First-principles data

Q: What does r2SCAN+D4 give for C4O2S4 (P21/c, No. 14)?
A: The lattice energy (E_latt) is 93.3 kJ/mol and the crystal lattice energy with the vdW correction omitted is 42.1 kJ/mol.

Q: What does r2SCAN+D4 give for SiH3F (P21/c)?
A: The lattice energy (E_latt) is 30.4 kJ/mol and the crystal lattice energy with the vdW correction omitted is 18.2 kJ/mol.

Task: estimate the r2SCAN+D4 result for SbHCl2 (P21/m).
Answer: lattice energy (E_latt) 69.0 kJ/mol and crystal lattice energy with the vdW correction omitted 44.7 kJ/mol

Task: estimate the r2SCAN+D4 result for GeCl2F2 (P21/c, No. 14).
Answer: lattice energy (E_latt) 34.8 kJ/mol